gaseous HfMeCl3⁻, doublet, anion of: trichloro(methyl)hafnium; ωB97X-D3(BJ); Hirshfeld charge on the Hf atom: 0.36 e; Hirshfeld charge on the methyl ligand: -0.33 e; Hirshfeld charge on each Cl atom: -0.36 e; Hirshfeld spin population on the Hf atom: 0.84; Hirshfeld spin population on the methyl ligand: 0.04; Hirshfeld spin population on each Cl atom: 0.04
m-hafnia, Sc–H defect pair (Sc_Hf–H_i), net spin moment: 1 μB for charge -1, 0 μB for charge -2; r²SCAN (remark: one charge is never the lowest (negative U); the pair isn't bound at some charges); mass-weighted displacement ΔQ between the charge states (-1/-2): 4.54 amu^½ Å; largest displacement of an atom between the charge states (-1/-2): 0.91 Å
ruthenium aluminide (Pm-3m, no. 221), crystal surface cut parallel to the (3 2 -1) plane, unreconstructed (110) vicinal; r²SCAN+rVV10 on rescaled PBEsol geometries (remark: not checked against measurements; run without spin, though a magnetic state lies lower); surface energy: 3.0 J/m²
gas-phase DI process e⁻ + CoCl(CO)3 → 2e⁻ + CoCl(CO)2⁺ + CO; r²SCAN-D4//ωB97X-D3(BJ) (remark: not checked against measurements; a ground state's spin is unsure); thermochemical threshold energy at 0 K: 10.30 eV
In–O bond rupture by aqueous HCl attack on indium silicate modeled as the [In(OH)3–OSi(OH)3]⁻ cluster, microsolvated by 3 additional H2O, c(preassociated etchant) = 1 mol/L, entering ligand first adds to the metal center; PBE0-D3(BJ)/SMD//B3LYP-D4 (remark: this method missed its lab check; includes the metal's uptake of water; the metal may hold too few waters; forms with a further bridge, which can be much lower, were left out); Gibbs energy of the product complex relative to the separated reactants (25 °C): -56.9 kJ/mol
diamond cubic silicon (Fd-3m, no. 227), Sn–F defect pair (Sn_Si–F_i), charge 0, spin 1/2, about Cs symmetry, nucleus: Sn with 1 F at 2.20 Å and 3 Si at 2.51 Å, part of the defect and with the most spin; DD-PBE0 on HSE06 geometries (remark: this charge is never the stable one; probably depends on the cell's size); net spin on the atom (in its Voronoi cell): 0.144 electrons
organosilicate glass (SiCOH) with two methyl groups to three Si (modelled as Si27C18O45H54), one Xe atom; transition-state theory on r²SCAN+rVV10 (remark: not checked against measurements; the glass is a bond-switching model; uncertain by an order of magnitude or more; a real film may be far more permeable; in some cells the top is approximate, as no saddle converged, or one of the path's saddles is unconfirmed, so the barrier may be too low, or a lower path may be missing); log10 of the permeability in mol/(m s Pa) (dilute gas, 25 °C, median over 5 cells): -21.3; log10 of the permeability in mol/(m s Pa) (dilute gas, 200 °C, median over 5 cells): -18.6; log10 of the permeability in mol/(m s Pa) (dilute gas, 400 °C, median over 5 cells): -17.2
surface reaction CH2CHCO(ads) + O(ads) → CHCHCO(ads) + OH(ads) on Co(0001); optB88-vdW//rev-vdW-DF2 (remark: not checked against measurements); reaction energy (each species adsorbed separately): 0.21 eV
the gas-phase ion-pair formation e⁻ + V(NH2)3 → V(NH2)2⁺ + NH2⁻ + e⁻; CCSD(T)//ωB97X-D3(BJ) (remark: not checked against measurements); thermochemical threshold energy at 0 K: 9.74 eV
the reaction cyclo[C(CH3)(SiH2)CHCHCHCH]* → (MeCp)* + SiH2* on Sc/Si-terminated ScSi(010) (axes c < a < b); RPBE//rev-vdW-DF2 (remark: the program warned about an electronic state); activation barrier from the adsorbed reactant: 0.28 eV
aluminum phosphide (F-43m, no. 216), undissociated 60° dislocation, Burgers vector 1/2⟨110⟩, line along ⟨110⟩, glide plane (111), core structure: glide set, with a 5/7 ring and a single period, dipole array with cores 19 Å apart; r²SCAN (remark: not checked against measurements; depends a little on where the elastic correction puts the line); core energy (core radius b, mean of the Al and P cores): 0.463 eV/Å
amorphous InGaZnO4 cooled from the melt at 270 K/ps, In atom (bonded to 6 O; 3.54 Å from the defect) at interstitial H (charge -1; as a hydroxyl; nearest metals Zn at 2.6 Å, In at 2.7 Å, In at 2.7 Å, In at 2.7 Å and In at 2.9 Å); r²SCAN (remark: not checked against measurements; a learned potential made the glass; it may ionize in a larger cell; metals trap two of the electrons, and in HSE06 such forms are almost never as stable as charge +1; without the cell's charged background, about 0.2 eV higher per unit of positive charge; with the core hole its sign may differ); initial-state In 1s binding-energy shift (relative to its element's mean in the defect-free film): -0.08 eV; initial-state In 1s binding-energy shift (relative to the same atom without the defect): 0.07 eV